Calculated properties

Compound, Space group, Case, Functional, Energy in PBEsol above the lower structure in its try's report [meV per atom]
C15 ScIr2, Fd-3m, compare: structure, PBEsol against the same structure, 40